| Compound | Space group | Method | ΔEf [eV atom⁻¹] |
|---|---|---|---|
| Sc₁₁Ge₁₀ | I4/mmm | DFT-PBEsol | -0.90 |